{"compound": "CsCl-type LaAg", "space_group": "Pm-3m", "method": "DFT-r2SCAN", "states at the Fermi level per eV per atom of its element (La 5d)": 1.02, "states at the Fermi level per eV per atom of its element (La 4f)": 0.12, "states at the Fermi level per eV per atom of its element (Ag 4d)": 0.065}
{"compound": "Y-Pd compound YPd3", "space_group": "P6_3/mmc", "method": "DFT-r2SCAN", "absorption of a small sphere in water (400 to 700 nm) [μm²/μm³]": 11, "absorption of a small sphere in water (700 to 1350 nm) [μm²/μm³]": 6.1}
{"compound": "Ti-Ta-Nb compound TiTa3Nb", "space_group": "C2/m", "method": "DFT-r2SCAN", "field gradient Vzz (Ti) [×10²¹ V/m²]": 0.84, "field gradient's asymmetry (Ti)": 0.63, "quadrupole coupling size (Ti) [MHz]": 5.03, "highest NQR line (Ti) [MHz]": 1.03, "field gradient Vzz (Nb) [×10²¹ V/m²]": 1.37, "field gradient's asymmetry (Nb)": 0.64}
{"compound": "bismuth aluminum bromide (BiAlBr6)", "space_group": "P-1", "method": "r²SCAN+rVV10", "elastic constant (C45) [GPa]": -2.0, "elastic constant (C46) [GPa]": -1.6, "elastic constant (C56) [GPa]": 0.2}